{"formula": "Hf2AgAuCu8", "sg": "P-4m2", "xc": "MACE-MPA-0 (machine-learned potential)", "mixing enthalpy with respect to F-43m HfAuCu4 and F-43m HfAgCu4 [meV atom⁻¹]": -1.392}